Relaxed structures from a DFT study of Ti substituting for Co at the coincidence interface of Si-terminated CoSi2(111) with two sheets of graphene

They can include metastable forms and reference structures, such as a clean host or a free molecule. Learned potentials proposed many of the starting structures, and made any amorphous part.

A periodic cell (C84Co35Si72Ti), relaxed in r2SCAN+rVV10 with the first 69 atoms held:
192
Lattice="5.6295 9.7506 0 -11.259 0 0 0 0 20.6422" pbc="T T T"
C -9.938 0.454 15.361
C -2.432 0.453 15.366
C -4.844 0.918 15.366
C -1.091 0.918 15.361
C -7.257 1.382 15.364
C -3.504 1.382 15.369
C -9.669 1.847 15.358
C -5.916 1.847 15.364
C -8.33 2.31 15.364
C -0.823 2.311 15.358
C -3.235 2.775 15.366
C 0.517 2.775 15.361
C -5.648 3.239 15.358
C -1.894 3.239 15.364
C -8.061 3.704 15.366
C -4.308 3.704 15.361
C -6.72 4.168 15.361
C 0.786 4.169 15.366
C -1.627 4.632 15.364
C 2.126 4.632 15.369
C -4.04 5.097 15.358
C -0.287 5.098 15.364
C -6.452 5.561 15.358
C -2.7 5.56 15.364
C -5.112 6.025 15.361
C 2.394 6.025 15.366
C -0.019 6.489 15.358
C 3.735 6.489 15.364
C -2.432 6.954 15.366
C 1.321 6.954 15.361
C -4.844 7.419 15.366
C -1.091 7.419 15.361
C -3.504 7.883 15.369
C 4.002 7.883 15.364
C -5.916 8.348 15.364
C 1.59 8.347 15.358
C -0.823 8.812 15.358
C 2.929 8.811 15.364
C -3.236 9.276 15.366
C 0.517 9.275 15.361
C -1.895 9.74 15.364
C 5.611 9.74 15.358
Si -9.134 0.296 18.769
Si -5.378 0.299 18.769
Si -1.629 0.3 18.769
Si -3.504 3.547 18.769
Si 0.252 3.55 18.769
Si -7.258 3.551 18.769
Si -5.378 6.8 18.769
Si -1.629 6.801 18.769
Si 2.125 6.797 18.769
Co -9.133 2.464 19.424
Co -5.382 2.466 19.424
Co -1.626 2.467 19.424
Co -7.255 5.717 19.424
Co -3.503 5.714 19.424
Co 0.248 5.716 19.424
Co -5.382 8.966 19.424
Co -1.626 8.968 19.424
Co 2.126 8.964 19.424
Si -7.257 1.382 20.189
Si -3.504 1.382 20.186
Si 0.249 1.382 20.189
Si -5.38 4.632 20.189
Si -1.627 4.632 20.189
Si 2.126 4.632 20.186
Si -3.504 7.883 20.186
Si 0.249 7.883 20.189
Si 4.002 7.883 20.189
Si -9.13 2.462 1.069
Si -5.391 2.46 1.072
Si -1.623 2.466 1.067
Si -7.257 5.712 1.067
Si -3.502 5.719 1.067
Si 0.251 5.717 1.067
Si -5.377 8.968 1.067
Si -1.629 8.97 1.069
Si 2.122 8.966 1.067
Co -3.505 1.383 1.84
Co 0.257 1.381 1.843
Co -5.38 4.631 1.843
Co -1.624 4.634 1.841
Co 2.127 4.63 1.839
Co -3.501 7.889 1.842
Co 0.248 7.884 1.841
Co 4.001 7.881 1.824
Co -7.268 1.376 1.87
Si -9.14 0.295 2.631
Si -5.381 0.301 2.586
Si -1.626 0.297 2.569
Si -7.256 3.548 2.587
Si -3.503 3.548 2.58
Si 0.251 3.548 2.58
Si -5.381 6.801 2.575
Si -1.628 6.8 2.579
Si 2.127 6.799 2.58
Si -3.503 1.381 4.137
Si 0.248 1.376 4.134
Si -5.377 4.632 4.141
Si -1.629 4.629 4.132
Si 2.122 4.629 4.136
Si -3.509 7.883 4.134
Si 0.246 7.878 4.137
Si 4.005 7.881 4.111
Si -7.286 1.365 4.178
Co -5.374 0.289 4.891
Co -1.623 0.287 4.858
Co -3.502 3.546 4.888
Co 0.247 3.54 4.884
Co -7.259 3.558 4.892
Co -5.385 6.807 4.867
Co -1.634 6.799 4.883
Co 2.133 6.8 4.88
Co -9.187 0.267 4.97
Si -5.384 2.461 5.648
Si -1.625 2.459 5.644
Si -3.504 5.715 5.643
Si 0.238 5.708 5.618
Si -9.133 2.465 5.654
Si -7.254 5.721 5.667
Si -1.628 8.963 5.653
Si 2.13 8.962 5.662
Si -5.429 8.937 5.782
Si -1.644 0.332 7.088
Si -5.348 6.769 7.102
Si 2.103 6.784 7.115
Si -5.347 0.285 7.19
Si -3.49 3.548 7.175
Si 0.25 3.545 7.172
Si -7.245 3.586 7.191
Si -1.629 6.795 7.172
Si -9.21 0.254 7.272
Co -9.097 2.476 7.929
Co -5.381 2.462 7.932
Co 0.242 5.708 7.899
Co -1.607 8.985 7.928
Co -1.623 2.432 7.959
Co -3.516 5.717 7.951
Co -7.199 5.784 8.019
Co 2.211 8.98 8.012
Si -7.23 1.394 8.562
Si -3.548 1.43 8.576
Si -5.355 4.569 8.575
Si -1.629 4.621 8.588
Si 2.133 4.644 8.556
Si -3.366 7.862 8.644
Si 0.262 7.879 8.555
Si 0.319 1.521 8.652
Ti -5.778 8.75 8.659
Si 3.312 7.487 9.111
C -6.261 0.401 12.016
C -2.51 0.402 12.032
C -8.674 0.866 12.012
C -4.922 0.866 12.021
C -7.333 1.33 12.009
C 0.173 1.333 12.026
C -9.746 1.795 12.022
C -2.24 1.795 12.02
C -4.653 2.258 12.018
C -0.9 2.259 12.025
C -7.065 2.723 12.019
C -3.313 2.723 12.015
C -5.725 3.186 12.025
C 1.781 3.187 12.027
C -8.138 3.651 12.03
C -0.631 3.651 12.019
C -3.044 4.115 12.013
C 0.708 4.115 12.027
C -5.456 4.579 12.034
C -1.704 4.58 12.011
C -7.87 5.043 12.048
C -4.116 5.044 12.025
C 0.975 5.507 12.036
C -1.435 5.973 12.016
C -3.847 6.436 12.024
C -0.096 6.437 12.032
C -2.508 6.902 12.015
C -4.92 7.363 12.034
C 0.172 7.831 12.036
C -2.239 8.296 12.017
C 1.511 8.296 12.049
C -4.651 8.758 12.015
C -0.9 8.76 12.025
C -3.31 9.224 12.012
C 4.193 9.224 12.04
C 1.78 9.688 12.035
C 5.534 9.689 12.022
C -6.529 5.507 12.052
C 2.316 5.97 12.052
C -6.26 6.899 12.059
C 2.583 7.365 12.056
C 3.927 7.829 12.062

A periodic cell (C84Co35Si72Ti), relaxed in r2SCAN+rVV10 with the first 69 atoms held:
192
Lattice="5.6295 9.7506 0 -11.259 0 0 0 0 20.6422" pbc="T T T"
C -9.938 0.454 15.361
C -2.432 0.453 15.366
C -4.844 0.918 15.366
C -1.091 0.918 15.361
C -7.257 1.382 15.364
C -3.504 1.382 15.369
C -9.669 1.847 15.358
C -5.916 1.847 15.364
C -8.33 2.31 15.364
C -0.823 2.311 15.358
C -3.235 2.775 15.366
C 0.517 2.775 15.361
C -5.648 3.239 15.358
C -1.894 3.239 15.364
C -8.061 3.704 15.366
C -4.308 3.704 15.361
C -6.72 4.168 15.361
C 0.786 4.169 15.366
C -1.627 4.632 15.364
C 2.126 4.632 15.369
C -4.04 5.097 15.358
C -0.287 5.098 15.364
C -6.452 5.561 15.358
C -2.7 5.56 15.364
C -5.112 6.025 15.361
C 2.394 6.025 15.366
C -0.019 6.489 15.358
C 3.735 6.489 15.364
C -2.432 6.954 15.366
C 1.321 6.954 15.361
C -4.844 7.419 15.366
C -1.091 7.419 15.361
C -3.504 7.883 15.369
C 4.002 7.883 15.364
C -5.916 8.348 15.364
C 1.59 8.347 15.358
C -0.823 8.812 15.358
C 2.929 8.811 15.364
C -3.236 9.276 15.366
C 0.517 9.275 15.361
C -1.895 9.74 15.364
C 5.611 9.74 15.358
Si -9.134 0.296 18.769
Si -5.378 0.299 18.769
Si -1.629 0.3 18.769
Si -3.504 3.547 18.769
Si 0.252 3.55 18.769
Si -7.258 3.551 18.769
Si -5.378 6.8 18.769
Si -1.629 6.801 18.769
Si 2.125 6.797 18.769
Co -9.133 2.464 19.424
Co -5.382 2.466 19.424
Co -1.626 2.467 19.424
Co -7.255 5.717 19.424
Co -3.503 5.714 19.424
Co 0.248 5.716 19.424
Co -5.382 8.966 19.424
Co -1.626 8.968 19.424
Co 2.126 8.964 19.424
Si -7.257 1.382 20.189
Si -3.504 1.382 20.186
Si 0.249 1.382 20.189
Si -5.38 4.632 20.189
Si -1.627 4.632 20.189
Si 2.126 4.632 20.186
Si -3.504 7.883 20.186
Si 0.249 7.883 20.189
Si 4.002 7.883 20.189
Si -9.151 2.459 1.068
Si -5.39 2.465 1.073
Si -1.629 2.46 1.067
Si -7.265 5.725 1.067
Si -3.514 5.725 1.067
Si 0.239 5.716 1.063
Si -5.391 8.965 1.059
Si -1.646 8.962 1.067
Si 2.125 8.961 1.067
Co -1.634 4.635 1.844
Co 2.113 4.634 1.841
Co 0.238 7.88 1.843
Co -7.278 1.375 1.86
Co -3.503 1.376 1.856
Co 0.238 1.375 1.856
Co -5.39 4.645 1.858
Co -3.521 7.886 1.854
Co 3.998 7.886 1.855
Si -9.151 0.296 2.635
Si -5.39 0.298 2.566
Si -1.635 0.297 2.636
Si 0.239 3.547 2.584
Si -7.269 3.551 2.564
Si -3.512 3.55 2.568
Si -5.393 6.804 2.637
Si -1.641 6.801 2.586
Si 2.116 6.801 2.582
Si 0.221 1.376 4.136
Si -1.653 4.629 4.141
Si 2.093 4.627 4.138
Si -3.532 7.877 4.136
Si 0.219 7.872 4.14
Si 3.974 7.876 4.136
Si -7.313 1.359 4.162
Si -3.504 1.36 4.159
Si -5.408 4.659 4.16
Co -5.41 0.288 4.862
Co -7.289 3.544 4.859
Co -3.53 3.544 4.863
Co 0.218 3.538 4.894
Co -1.662 6.795 4.898
Co 2.098 6.794 4.891
Co -9.194 0.275 4.971
Co -1.626 0.275 4.971
Co -5.409 6.828 4.973
Si -9.157 2.466 5.642
Si -5.41 2.459 5.614
Si -1.665 2.464 5.649
Si -7.29 5.7 5.641
Si -3.532 5.7 5.648
Si 0.216 5.709 5.642
Si -1.649 8.962 5.647
Si 2.086 8.962 5.642
Si -5.411 8.959 5.666
Si -5.421 0.289 7.161
Si -7.295 3.541 7.157
Si -3.538 3.547 7.162
Si 0.212 3.558 7.181
Si -1.655 6.788 7.188
Si 2.072 6.783 7.176
Si -1.591 0.249 7.289
Si -9.244 0.25 7.29
Si -5.419 6.877 7.292
Co -9.166 2.45 7.916
Co -1.669 2.45 7.925
Co -5.417 2.459 7.89
Co -7.287 5.704 7.915
Co -3.552 5.715 7.924
Co 0.21 5.709 7.93
Co -1.676 8.967 7.924
Co 2.09 8.967 7.915
Si -7.262 1.397 8.533
Si -3.575 1.395 8.525
Si -5.42 4.589 8.531
Si 2.097 4.618 8.55
Si 0.216 1.5 8.638
Si -1.675 4.623 8.556
Si 3.845 7.803 8.628
Si 0.209 7.887 8.553
Si -3.458 7.829 8.651
Ti -5.468 8.967 9.618
C -8.591 0.178 11.91
C -1.099 0.177 11.859
C -3.509 0.639 11.929
C 0.247 0.644 11.864
C -2.173 1.107 11.901
C -8.331 1.568 11.936
C -4.58 1.567 11.949
C -6.991 2.032 11.949
C 0.516 2.041 11.925
C -9.405 2.498 11.949
C -1.901 2.496 11.93
C -0.558 2.962 11.942
C -5.384 3.887 11.95
C -5.116 5.28 11.938
C -7.528 5.743 11.931
C -6.189 6.201 11.909
C 2.657 6.673 11.934
C -3.499 7.131 11.933
C -5.92 7.597 11.866
C -2.164 7.601 11.949
C -4.575 8.062 11.874
C 2.918 8.065 11.915
C 4.262 8.53 11.861
C -1.896 8.997 11.939
C 1.853 8.994 11.94
C -4.306 9.462 11.867
C -5.92 1.103 11.953
C -4.311 2.959 11.951
C -6.724 3.425 11.951
C -2.972 3.423 11.951
C 2.122 3.889 11.963
C -7.796 4.352 11.952
C -0.29 4.354 11.967
C -2.702 4.816 11.963
C 1.049 4.817 11.969
C -1.363 5.281 11.969
C -3.772 5.744 11.953
C 1.317 6.21 11.961
C -1.094 6.673 11.967
C 0.247 7.138 11.966
C 0.514 8.531 11.96
C -0.558 9.461 11.955

A periodic cell (C84Co35Si72Ti), relaxed in r2SCAN+rVV10 with the first 69 atoms held:
192
Lattice="5.6295 9.7506 0 -11.259 0 0 0 0 20.6422" pbc="T T T"
C -9.938 0.454 15.361
C -2.432 0.453 15.366
C -4.844 0.918 15.366
C -1.091 0.918 15.361
C -7.257 1.382 15.364
C -3.504 1.382 15.369
C -9.669 1.847 15.358
C -5.916 1.847 15.364
C -8.33 2.31 15.364
C -0.823 2.311 15.358
C -3.235 2.775 15.366
C 0.517 2.775 15.361
C -5.648 3.239 15.358
C -1.894 3.239 15.364
C -8.061 3.704 15.366
C -4.308 3.704 15.361
C -6.72 4.168 15.361
C 0.786 4.169 15.366
C -1.627 4.632 15.364
C 2.126 4.632 15.369
C -4.04 5.097 15.358
C -0.287 5.098 15.364
C -6.452 5.561 15.358
C -2.7 5.56 15.364
C -5.112 6.025 15.361
C 2.394 6.025 15.366
C -0.019 6.489 15.358
C 3.735 6.489 15.364
C -2.432 6.954 15.366
C 1.321 6.954 15.361
C -4.844 7.419 15.366
C -1.091 7.419 15.361
C -3.504 7.883 15.369
C 4.002 7.883 15.364
C -5.916 8.348 15.364
C 1.59 8.347 15.358
C -0.823 8.812 15.358
C 2.929 8.811 15.364
C -3.236 9.276 15.366
C 0.517 9.275 15.361
C -1.895 9.74 15.364
C 5.611 9.74 15.358
Si -9.134 0.296 18.769
Si -5.378 0.299 18.769
Si -1.629 0.3 18.769
Si -3.504 3.547 18.769
Si 0.252 3.55 18.769
Si -7.258 3.551 18.769
Si -5.378 6.8 18.769
Si -1.629 6.801 18.769
Si 2.125 6.797 18.769
Co -9.133 2.464 19.424
Co -5.382 2.466 19.424
Co -1.626 2.467 19.424
Co -7.255 5.717 19.424
Co -3.503 5.714 19.424
Co 0.248 5.716 19.424
Co -5.382 8.966 19.424
Co -1.626 8.968 19.424
Co 2.126 8.964 19.424
Si -7.257 1.382 20.189
Si -3.504 1.382 20.186
Si 0.249 1.382 20.189
Si -5.38 4.632 20.189
Si -1.627 4.632 20.189
Si 2.126 4.632 20.186
Si -3.504 7.883 20.186
Si 0.249 7.883 20.189
Si 4.002 7.883 20.189
Si -9.137 2.466 1.069
Si -5.387 2.467 1.072
Si -1.62 2.469 1.068
Si -7.258 5.719 1.068
Si -3.504 5.718 1.058
Si 0.251 5.715 1.068
Si -5.384 8.968 1.053
Si -1.63 8.964 1.058
Si 2.127 8.956 1.069
Co -3.497 1.377 1.836
Co -1.628 4.639 1.849
Co 2.126 4.633 1.843
Co -3.508 7.885 1.816
Co -7.268 1.375 1.86
Co 0.251 1.377 1.853
Co -5.38 4.642 1.858
Co 0.241 7.881 1.85
Co 4.007 7.883 1.852
Si -9.138 0.308 2.63
Si -5.374 0.303 2.571
Si -1.631 0.299 2.598
Si -7.26 3.549 2.591
Si -3.503 3.541 2.57
Si 0.25 3.548 2.591
Si -5.393 6.795 2.626
Si -1.621 6.795 2.615
Si 2.125 6.799 2.59
Si -3.511 7.877 3.989
Si -3.494 1.368 4.137
Si 0.262 1.387 4.139
Si -1.612 4.636 4.142
Si 2.121 4.626 4.142
Si 0.246 7.855 4.142
Si 3.995 7.855 4.138
Si -7.284 1.386 4.155
Si -5.404 4.638 4.152
Co -5.365 0.299 4.864
Co -1.632 0.292 4.909
Co -7.27 3.547 4.901
Co -3.503 3.521 4.865
Co 0.248 3.545 4.901
Co 2.119 6.788 4.901
Co -9.149 0.262 4.979
Co -5.366 6.813 4.974
Co -1.664 6.81 4.956
Si -5.383 2.458 5.646
Si -9.136 2.467 5.683
Si -1.636 2.463 5.661
Si -3.514 5.551 5.652
Si -7.269 5.702 5.681
Si 0.255 5.702 5.666
Si -5.507 9.026 5.657
Si -1.496 9.041 5.653
Si 2.114 8.959 5.661
Ti -3.5 7.871 6.454
Si -5.379 0.288 7.203
Si -1.606 0.274 7.232
Si -3.5 3.54 7.203
Si -7.28 3.553 7.203
Si 0.255 3.555 7.196
Si 2.114 6.776 7.196
Si -9.154 0.409 7.326
Si -1.489 6.709 7.263
Si -5.499 6.751 7.319
Co -5.386 2.459 7.927
Co -1.64 2.429 7.957
Co -9.135 2.463 8.004
Co -7.266 5.704 8.003
Co -3.523 5.739 8.008
Co 0.275 5.69 7.982
Co -1.66 8.954 8.01
Co 2.14 8.98 7.955
Si -7.205 1.405 8.627
Si -3.545 1.395 8.586
Si 0.221 1.506 8.646
Si -5.384 4.562 8.619
Si -1.631 4.583 8.631
Si 3.871 7.831 8.648
Si 0.283 7.894 8.626
Si 2.132 4.619 8.66
Si -3.093 7.637 9.049
C -6.206 0.419 12.037
C -2.454 0.42 12.018
C -8.62 0.884 12.043
C -4.866 0.883 12.025
C -7.279 1.348 12.032
C 0.227 1.349 12.033
C -9.691 1.813 12.039
C -2.185 1.813 12.021
C -4.599 2.277 12.024
C -0.846 2.277 12.029
C -7.011 2.742 12.028
C -3.258 2.741 12.023
C -5.671 3.205 12.032
C 1.836 3.205 12.033
C -8.083 3.67 12.03
C -0.577 3.669 12.03
C -2.991 4.134 12.036
C 0.763 4.133 12.033
C -5.403 4.598 12.04
C -1.65 4.598 12.036
C -7.815 5.063 12.032
C -6.476 5.527 12.04
C 1.031 5.526 12.037
C 2.371 5.991 12.031
C -6.207 6.918 12.038
C 2.639 7.384 12.027
C 3.98 7.848 12.023
C 1.568 8.313 12.034
C -4.598 8.777 12.047
C 4.248 9.242 12.02
C 1.836 9.705 12.024
C 5.588 9.705 12.03
C -4.062 5.062 12.053
C -1.38 5.991 12.057
C -3.794 6.454 12.072
C -0.041 6.455 12.052
C -2.453 6.919 12.078
C -4.867 7.383 12.054
C 0.227 7.848 12.05
C -2.184 8.314 12.08
C -0.845 8.778 12.062
C -3.258 9.242 12.061

A periodic cell (C84Co36Si72), relaxed in r2SCAN+rVV10 with the first 69 atoms held:
192
Lattice="5.6295 9.7506 0 -11.259 0 0 0 0 20.6422" pbc="T T T"
C -9.938 0.454 15.361
C -2.432 0.453 15.366
C -4.844 0.918 15.366
C -1.091 0.918 15.361
C -7.257 1.382 15.364
C -3.504 1.382 15.369
C -9.669 1.847 15.358
C -5.916 1.847 15.364
C -8.33 2.31 15.364
C -0.823 2.311 15.358
C -3.235 2.775 15.366
C 0.517 2.775 15.361
C -5.648 3.239 15.358
C -1.894 3.239 15.364
C -8.061 3.704 15.366
C -4.308 3.704 15.361
C -6.72 4.168 15.361
C 0.786 4.169 15.366
C -1.627 4.632 15.364
C 2.126 4.632 15.369
C -4.04 5.097 15.358
C -0.287 5.098 15.364
C -6.452 5.561 15.358
C -2.7 5.56 15.364
C -5.112 6.025 15.361
C 2.394 6.025 15.366
C -0.019 6.489 15.358
C 3.735 6.489 15.364
C -2.432 6.954 15.366
C 1.321 6.954 15.361
C -4.844 7.419 15.366
C -1.091 7.419 15.361
C -3.504 7.883 15.369
C 4.002 7.883 15.364
C -5.916 8.348 15.364
C 1.59 8.347 15.358
C -0.823 8.812 15.358
C 2.929 8.811 15.364
C -3.236 9.276 15.366
C 0.517 9.275 15.361
C -1.895 9.74 15.364
C 5.611 9.74 15.358
Si -9.134 0.296 18.769
Si -5.378 0.299 18.769
Si -1.629 0.3 18.769
Si -3.504 3.547 18.769
Si 0.252 3.55 18.769
Si -7.258 3.551 18.769
Si -5.378 6.8 18.769
Si -1.629 6.801 18.769
Si 2.125 6.797 18.769
Co -9.133 2.464 19.424
Co -5.382 2.466 19.424
Co -1.626 2.467 19.424
Co -7.255 5.717 19.424
Co -3.503 5.714 19.424
Co 0.248 5.716 19.424
Co -5.382 8.966 19.424
Co -1.626 8.968 19.424
Co 2.126 8.964 19.424
Si -7.257 1.382 20.189
Si -3.504 1.382 20.186
Si 0.249 1.382 20.189
Si -5.38 4.632 20.189
Si -1.627 4.632 20.189
Si 2.126 4.632 20.186
Si -3.504 7.883 20.186
Si 0.249 7.883 20.189
Si 4.002 7.883 20.189
Si -9.138 2.464 1.065
Si -5.385 2.465 1.071
Si -1.62 2.467 1.068
Si -7.258 5.718 1.064
Si -3.505 5.713 1.066
Si 0.25 5.715 1.063
Si -5.386 8.968 1.065
Si -1.628 8.965 1.066
Si 2.127 8.956 1.069
Co -3.498 1.377 1.84
Co 2.127 4.631 1.847
Co -3.506 7.881 1.817
Co -7.268 1.378 1.856
Co 0.252 1.38 1.854
Co -5.384 4.64 1.855
Co -1.624 4.638 1.851
Co 0.242 7.876 1.851
Co 4.005 7.879 1.853
Si -9.138 0.301 2.607
Si -5.38 0.298 2.571
Si -1.627 0.297 2.603
Si -7.258 3.548 2.58
Si -3.503 3.547 2.571
Si 0.252 3.549 2.582
Si -5.387 6.797 2.607
Si -1.626 6.796 2.599
Si 2.124 6.795 2.58
Si -3.514 7.876 4.036
Si -3.483 1.357 4.136
Si 0.254 1.38 4.139
Si -1.626 4.632 4.146
Si 2.117 4.624 4.141
Si 0.238 7.862 4.147
Si 3.996 7.859 4.139
Si -7.278 1.373 4.153
Si -5.394 4.636 4.152
Co -9.153 0.235 4.949
Co -5.361 0.301 4.864
Co -1.625 0.284 4.922
Co -7.27 3.543 4.883
Co -3.507 3.512 4.863
Co 0.246 3.544 4.889
Co -5.346 6.827 4.949
Co -1.69 6.821 4.938
Co 2.116 6.785 4.888
Si -5.387 2.456 5.643
Si -3.513 5.606 5.628
Si -5.447 8.991 5.623
Si -1.549 9.007 5.627
Si -9.136 2.454 5.657
Si -1.637 2.462 5.657
Si -7.26 5.703 5.656
Si 0.235 5.71 5.656
Si 2.111 8.955 5.657
Co -3.559 7.9 6.432
Si -9.159 0.338 7.241
Si -5.386 0.279 7.181
Si -1.578 0.255 7.227
Si -7.28 3.547 7.184
Si -3.501 3.542 7.181
Si 0.248 3.543 7.187
Si -1.552 6.741 7.235
Si -5.44 6.784 7.243
Si 2.118 6.782 7.187
Co -5.386 2.454 7.929
Co -3.527 5.762 7.904
Co -1.692 8.941 7.904
Co 2.138 8.976 7.949
Co -9.139 2.432 7.968
Co -1.643 2.425 7.95
Co -7.245 5.715 7.966
Co 0.274 5.687 7.952
Si -7.218 1.376 8.575
Si -3.541 1.388 8.56
Si 0.226 1.448 8.604
Si -5.369 4.58 8.568
Si -1.644 4.604 8.588
Si 2.146 4.605 8.616
Si 3.922 7.848 8.607
Si 0.252 7.888 8.582
Si -3.308 7.755 8.862
C -6.194 0.416 12.007
C -2.442 0.417 12.002
C -8.608 0.881 12.016
C -4.855 0.88 12.002
C -7.267 1.345 12.005
C 0.239 1.346 12.016
C -9.679 1.81 12.019
C -2.174 1.81 12.004
C -4.587 2.274 12.003
C -0.834 2.274 12.012
C -6.999 2.739 12.006
C -3.247 2.738 12.002
C -5.659 3.202 12.009
C 1.848 3.202 12.013
C -8.071 3.667 12.009
C -0.565 3.666 12.008
C -2.979 4.131 12.007
C 0.775 4.131 12.01
C -5.391 4.595 12.015
C -1.638 4.595 12.006
C -7.803 5.06 12.012
C -4.05 5.06 12.019
C -6.464 5.524 12.017
C 1.042 5.524 12.012
C -1.369 5.989 12.017
C 2.383 5.988 12.01
C -3.782 6.452 12.031
C -0.029 6.452 12.019
C -6.195 6.916 12.017
C -2.442 6.917 12.03
C -4.855 7.38 12.027
C 2.651 7.381 12.008
C 0.239 7.845 12.017
C 3.991 7.845 12.007
C -2.173 8.311 12.032
C 1.58 8.31 12.011
C -4.587 8.774 12.024
C -0.834 8.774 12.021
C -3.246 9.239 12.027
C 4.26 9.239 12.006
C 1.848 9.702 12.004
C 5.6 9.703 12.015

A slab (C84Co35Si72Ti), relaxed in r2SCAN+rVV10 with the first 69 atoms held:
192
Lattice="5.6295 9.7506 0 -11.259 0 0 0 0 30.24" pbc="T T F"
C -9.938 0.454 9.83
C -2.432 0.453 9.834
C -4.844 0.918 9.834
C -1.091 0.918 9.83
C -7.257 1.382 9.833
C -3.504 1.382 9.837
C -9.669 1.847 9.827
C -5.916 1.847 9.832
C -8.33 2.31 9.832
C -0.823 2.311 9.827
C -3.235 2.775 9.834
C 0.517 2.775 9.83
C -5.648 3.239 9.827
C -1.894 3.239 9.832
C -8.061 3.704 9.834
C -4.308 3.704 9.83
C -6.72 4.168 9.83
C 0.786 4.169 9.834
C -1.627 4.632 9.833
C 2.126 4.632 9.837
C -4.04 5.097 9.827
C -0.287 5.098 9.832
C -6.452 5.561 9.827
C -2.7 5.56 9.832
C -5.112 6.025 9.83
C 2.394 6.025 9.834
C -0.019 6.489 9.827
C 3.735 6.489 9.832
C -2.432 6.954 9.834
C 1.321 6.954 9.83
C -4.844 7.419 9.834
C -1.091 7.419 9.83
C -3.504 7.883 9.837
C 4.002 7.883 9.833
C -5.916 8.348 9.832
C 1.59 8.347 9.827
C -0.823 8.812 9.827
C 2.929 8.811 9.832
C -3.236 9.276 9.834
C 0.517 9.275 9.83
C -1.895 9.74 9.832
C 5.611 9.74 9.827
Si -9.134 0.296 13.237
Si -5.378 0.299 13.237
Si -1.629 0.3 13.237
Si -3.504 3.547 13.237
Si 0.252 3.55 13.237
Si -7.258 3.551 13.237
Si -5.378 6.8 13.237
Si -1.629 6.801 13.237
Si 2.125 6.797 13.237
Co -9.133 2.464 13.892
Co -5.382 2.466 13.892
Co -1.626 2.467 13.892
Co -7.255 5.717 13.892
Co -3.503 5.714 13.892
Co 0.248 5.716 13.892
Co -5.382 8.966 13.892
Co -1.626 8.968 13.892
Co 2.126 8.964 13.892
Si -7.257 1.382 14.658
Si -3.504 1.382 14.655
Si 0.249 1.382 14.657
Si -5.38 4.632 14.657
Si -1.627 4.632 14.658
Si 2.126 4.632 14.655
Si -3.504 7.883 14.655
Si 0.249 7.883 14.657
Si 4.002 7.883 14.658
C -6.276 0.425 6.459
C -2.523 0.425 6.459
C -8.688 0.89 6.459
C -4.935 0.89 6.459
C -7.348 1.354 6.459
C 0.158 1.354 6.459
C -9.761 1.818 6.459
C -2.254 1.818 6.459
C -4.667 2.283 6.459
C -0.914 2.283 6.459
C -7.08 2.747 6.459
C -3.327 2.747 6.459
C -5.74 3.211 6.459
C 1.766 3.211 6.459
C -8.152 3.675 6.459
C -0.646 3.675 6.459
C -3.059 4.14 6.459
C 0.694 4.14 6.459
C -5.471 4.604 6.459
C -1.719 4.604 6.46
C -7.884 5.069 6.459
C -4.131 5.068 6.459
C -6.544 5.533 6.459
C 0.962 5.533 6.459
C -1.45 5.997 6.459
C 2.303 5.997 6.459
C -3.863 6.461 6.459
C -0.11 6.461 6.459
C -6.276 6.926 6.459
C -2.523 6.926 6.459
C -4.935 7.39 6.459
C 2.571 7.39 6.459
C 0.158 7.854 6.459
C 3.911 7.854 6.459
C -2.255 8.319 6.459
C 1.498 8.319 6.459
C -4.667 8.783 6.459
C -0.914 8.783 6.459
C -3.327 9.247 6.459
C 4.179 9.247 6.459
C 1.766 9.712 6.459
C 5.519 9.711 6.459
Si -9.131 2.462 16.181
Si -5.394 2.459 16.183
Si -1.624 2.465 16.178
Si -7.259 5.709 16.177
Si -3.503 5.718 16.178
Si 0.251 5.716 16.179
Si -5.378 8.966 16.177
Si -1.629 8.968 16.181
Si 2.12 8.963 16.177
Co -3.509 1.381 16.948
Co 3.998 7.877 16.935
Co -7.27 1.375 16.983
Co 0.256 1.38 16.953
Co -5.382 4.63 16.955
Co -1.625 4.632 16.954
Co 2.125 4.63 16.955
Co -3.502 7.888 16.954
Co 0.247 7.882 16.956
Si -9.142 0.293 17.746
Si -5.383 0.299 17.702
Si -1.628 0.295 17.671
Si -7.257 3.547 17.704
Si -3.505 3.547 17.693
Si 0.25 3.546 17.697
Si -5.382 6.799 17.687
Si -1.63 6.799 17.694
Si 2.127 6.798 17.703
Si -3.516 1.38 19.245
Si 0.243 1.373 19.245
Si -1.63 4.626 19.246
Si -3.51 7.88 19.248
Si 4.005 7.876 19.221
Si -7.29 1.362 19.293
Si -5.378 4.626 19.254
Si 2.121 4.627 19.253
Si 0.246 7.873 19.253
Co -5.381 0.285 20.011
Co -1.639 0.289 19.953
Co -3.503 3.54 20.002
Co 0.247 3.536 20.003
Co -7.261 3.556 20.012
Co -5.385 6.8 19.98
Co -1.634 6.796 20
Co 2.135 6.798 20.009
Co -9.194 0.266 20.086
Si 0.238 5.705 20.736
Si -9.134 2.46 20.777
Si -5.386 2.457 20.765
Si -1.625 2.457 20.757
Si -7.254 5.719 20.789
Si -3.503 5.709 20.755
Si -1.638 8.96 20.774
Si 2.121 8.956 20.778
Si -5.442 8.936 20.889
Si -1.673 0.334 22.172
Si -5.335 6.757 22.217
Si -5.346 0.273 22.314
Si -3.483 3.534 22.29
Si 0.252 3.532 22.293
Si -7.241 3.592 22.313
Si -1.634 6.793 22.292
Si 2.111 6.785 22.252
Si -9.234 0.243 22.397
Co -5.38 2.456 23.048
Co 0.241 5.7 23.012
Co -1.617 8.976 23.049
Co -1.614 2.404 23.081
Co -9.089 2.478 23.052
Co -3.502 5.703 23.059
Co -7.194 5.804 23.143
Co 2.226 8.961 23.138
Si -7.231 1.386 23.672
Si -3.551 1.42 23.702
Si -5.348 4.567 23.693
Si -1.625 4.601 23.7
Si 2.134 4.646 23.673
Si 0.258 7.871 23.676
Ti -5.83 8.755 23.706
Si 0.343 1.524 23.819
Si -3.396 7.862 23.786
Si 3.289 7.467 24.321
